Simulation summary

crystal	symmetry	case	functional	remark	result
kotoite-type Mg3B2O6	-	-	HSE06	-	theoretical Eg 7.26 eV
Os2As3Se	C2/m	-	HSE06	-	theoretical minimum vertical gap between the valence and conduction bands 0.97 eV; theoretical Eg (with SOC) 0.79 eV
SrLuMgGa2Se6F	P312	-	r2SCAN+rVV10	-	density 4.98 g/cc; decomposition energy (negative if stable) 154 meV/atom; atomisation energy per atom 4.24 eV per atom
La3Mg3Ni2Zn	P-62m	(10-11) surface, no spin	r2SCAN	-	E_surf 0.91 J m⁻²
ThC	P6_3/mmc	-	PBEsol	-	net magnetization 0.00 Bohr magnetons per atom
AlIrTa2O8	P-421m	-	HSE06	-	theoretical Eg 2.90 eV
Zn2PtO4	P1	-	HSE06	-	theoretical minimum vertical gap between the valence and conduction bands 2.73 eV; theoretical Eg (with SOC) 2.79 eV
InAsO3	Pnma	-	r2SCAN	-	mh* along the heaviest direction 4.22 m_e; vertical energy spacing from the valence band edge to the next band below 0.03 eV; closest approach in energy of the top valence band to the next lower band around the VBM 0.00 eV; depth of the highest opposite-spin valence state below the valence band maximum 0.00 eV
InSbO2S	Pnma	-	HSE06+D3	-	formation energy from the elements -1.09 eV per atom
TlCdO3H2F	P2_1	(101) face	r2SCAN+rVV10	about 1.0 eV more on a face of like energy	ionization potential (semilocal DFT) 6.31 eV; CBM depth below vacuum (semi-local functional) 5.07 eV
YHO	P21/c	-	PBE0	-	theoretical minimum vertical gap between the valence and conduction bands 5.61 eV; density 4.23 g/cc; decomposition energy (negative if stable) 44 meV/atom
BAs3N	P1	-	HSE06	-	theoretical Eg 2.03 eV